{"formula": "gas-phase reaction SnHI3 → SnI3 + H", "xc": "CCSD(T)//PBE0-D3(BJ)", "DH_298 (bond dissociation enthalpy) [kJ mol⁻¹]": 268.3}